First-principles data

With SCAN+rVV10, we obtain for InScSe2 (space group #12) a density of states within about 0.4 eV of the Fermi energy of 0.075 states/eV per atom.
Calculations on TaMo3Se8 (space group #187) ((0001) in-plane biaxial strain of +1.6%, no out-of-plane cell relaxation) with r2SCAN+D3(BJ) yield a mean nearest-neighbor separation of 2.556 Å, a minimum first-shell distance around Ta of 2.581 Å and a maximum distance from Ta to its first-shell neighbors of 2.581 Å.